DFT results

According to HSE06, TlSbBr6 (#12) has a computed band gap of 1.6 eV. At the r²SCAN level, La3Tl3S3TeSe2 (#8) (+1.8% [100]/[010] shear strain) shows a computed band gap of 2.0 eV. At the HSE12s level, ordered In0.5Al0.5Sb (#156) shows a computed band gap of 1.1 eV. According to MS1, the Ti-Cu-Ag compound Ti2CuAg3 (#187) has a computed band gap of 0.0 eV. At the HSE06 level, the Sr-Ca-Cu compound SrCa2Cu (#99) (keeping the SrCa2Au lattice) shows a computed band gap of 0.0 eV. At the r2SCANh level, gallium nitride (GaN) (#136) shows a computed band gap of 3.0 eV. In experiments on GaN (hexagonal, P63mc), the band gap is 3.36 eV (300 K). At the DD-PBE0 level, K2TlVSe4 (I-42m) (+1% uniaxial strain along [001]) shows a computed band gap of 2.5 eV. At the HSE06 level, the Ag-Au-Ga compound AgAuGa4 (#123) shows a computed band gap of 0.0 eV.